DFT results

amorphous SiO₂ with a surface OH concentration of 4.1 per nm², reaction O-H* + O-Zr(NMe2)3* → (O)2Zr(NMe2)2* + HNMe2 (later ligand exchange; following O-H* + Zr(NMe2)4 → O-Zr(NMe2)3* + HNMe2; the grafted Zr is bonded to one O of the surface), 1.45 nm² cell / r2SCAN+rVV10 (remark: one patch of a glass that a learned potential made) / Bader charge of the reacting O atom at the transition state: -1.53 e / Bader charge of the reacting H atom at the transition state: 0.60 e / Bader charge of the reacting Zr atom at the transition state: 2.42 e / Bader charge of the reacting N atom at the transition state: -1.25 e